Task: estimate the r2SCAN result for Cu<sub>3</sub>ZnO<sub>4</sub> (Pm, monoclinic).
Answer: volume 10 Å³ per atom

Task: estimate the r2SCAN result for Ta<sub>5</sub>F (C2/m, monoclinic) (no spin).
Answer: volume 17 Å³ per atom

Q: What does r2SCAN give for CaGa<sub>2</sub>Te<sub>4</sub> (I422, tetragonal)?
A: The volume is 32 Å³ per atom.

Q: What does r2SCAN give for Nb<sub>2</sub>Fe (P4/mmm, tetragonal)?
A: The volume is 16 Å³ per atom.

Q: What does r²SCAN+rVV10 give for In<sub>2</sub>V<sub>2</sub>Te<sub>5</sub> (P6<sub>3</sub>/mmc, hexagonal)?
A: The volume is 30 Å³ per atom.

Q: What does r²SCAN+rVV10 give for WBi (P-4m2, tetragonal)?
A: The volume is 24 Å³ per atom.

Q: What does r2SCAN give for PaReN3 (Pnma)?
A: The volume is 12 Å³ per atom.

Q: What does r²SCAN+U give for CuHfO<sub>3</sub> (P6<sub>3</sub>/mmc, hexagonal)?
A: The volume is 11 Å³ per atom.

Task: estimate the r2SCAN result for LaTi<sub>4</sub>Pd<sub>2</sub> (P-3m1, trigonal).
Answer: volume 20 Å³ per atom

Task: estimate the r2SCAN result for Ba2RuO6 (Amm2).
Answer: volume 15 Å³ per atom

Task: estimate the r2SCAN result for Fe3NS2 (I-4m2).
Answer: volume 15 Å³ per atom

Task: estimate the r2SCAN result for CaAl<sub>2</sub>TaS<sub>6</sub> (P6<sub>3</sub>/mcm, hexagonal).
Answer: volume 22 Å³ per atom

Q: What does r2SCAN give for SrMnF<sub>6</sub> (R-3, rhombohedral)?
A: The volume is 12 Å³ per atom.

Q: What does r2SCAN give for BaRh<sub>2</sub>Si<sub>2</sub> (P2<sub>1</sub>/c, monoclinic)?
A: The volume is 20 Å³ per atom.

Task: estimate the r²SCAN+rVV10 result for MgSc<sub>2</sub>ZrSe<sub>6</sub> (C2, monoclinic) (no spin).
Answer: volume 24 Å³ per atom

Task: estimate the r²SCAN+U result for ZnNi<sub>2</sub>GeO<sub>5</sub> (Cmcm, orthorhombic).
Answer: volume 10 Å³ per atom